First-principles data

formula	symmetry	case	observed	method	remark	work function [eV]
RhAsP	P21/c	(110) surface, 8.0 Å film	-	SCAN+rVV10	-	4.77
LaAuAl(100) slab	Imm2	t_film = 4.6 Å	-	hybrid DFT (HSE06)	-	3.30
ScGeSe3	Cmc21	sheet, 2 layers	-	vdW-DF-C09	-	5.84
Mg3VRh4	P4/mmm	(110) surface, 8.6 Å film	-	DFT-LDA	-	4.35
Fe3B4(010) slab	Immm	t_film = 5.9 Å	-	GAM	-	5.04
Bi2AsS	R-3m	(11-20) surface, 4.0 Å film	-	DFT (PBEsol)	doubtful	4.22
Mo2Ru4CuAl(11-20) slab	R-3m	t_film = 10.6 Å	-	DFT (PBEsol)	-	4.87
ScIn2Se4	R-3m	freestanding sheet, 1-layer-thick film	-	HSE06+D3(BJ)	-	3.81
ScSbSe	-	(110) thin film, ≈11-Å-thick layer, indices in the ordered crystal's lattice basis	-	MS-B86bl	-	3.47
Sc3CAs(100) slab	Cmcm	t_film = 7.1 Å	-	DFT (PBEsol)	-	3.15
Ca3RhIn3Ge2	-	(10-10) thin film, ~13 Å thick, indexed on the ordered crystal's axes, outermost Ca replaced by Y	-	DFT-LDA	-	3.33
AuIn2SnBi(11-20) slab	P3m1	t_film = 6.8 Å	-	TM	-	3.94
Mg2IrSi2(100) slab	P4/mbm	t_film = 12.4 Å	-	HSE12s+SOC	-	4.13
AmOCl(100) slab	P4/nmm	t_film = 5.9 Å	-	DFT (r2SCAN)	doubtful	3.86
YScIr	Pnma	(001) surface, 12.8 Å film	-	r2SCAN+rVV10	-	3.13
MgScCuZn	F-43m	(110) surface, 9.0 Å film	-	DFT (PBEsol)	-	3.76
CoAuIn(11-20) slab	P3m1	t_film = 4.4 Å	-	vdW-DF-cx	-	4.38
BSi2P(110) slab	I-42d	t_film = 15.8 Å	-	vdW-DF3-opt2	-	4.95
V4AgTe8(001) slab	F-43m	t_film = 10.9 Å	-	DFT (r2SCAN)	-	5.20
Nb2RhS6	-	freestanding sheet	-	DFT-LDA	-	6.18
Mg5In4Al	P4/mmm	(101) surface, 9.4 Å film	-	r2SCAN+SOC	-	3.88
VPt3(001) slab	P21/m	t_film = 8.9 Å	-	DFT (r2SCAN)	doubtful	5.30
YbB12(001) slab	Fm-3m	t_film = 11.2 Å	YbB12 (phase not stated): work function = 4.2 eV (compact sample, effective value at 1900 K, thermionic emission)	DFT (PBEsol)	-	5.18
Cu5GaAl2	I4/mmm	(100) surface, 6.3 Å film	-	DFT (r2SCAN)	-	4.66